{"formula": "O-precovered W(110) (θ = 0.5 ML, threefold hollows, 2×1 structure)", "case": "HfCl4 adsorbed on a full inhibitor layer of aniline (bound by aniline → C6H6N* + ½ H2; 3.5 per nm²), less one molecule per cell,, 1.70 nm² cell", "xc": "optB88-vdW//r2SCAN+rVV10", "remark": "not checked against measurements; the inhibitors move aside, over an unknown barrier", "ΔE_ads for the molecularly adsorbed state (negative = stable) [eV]": -0.88}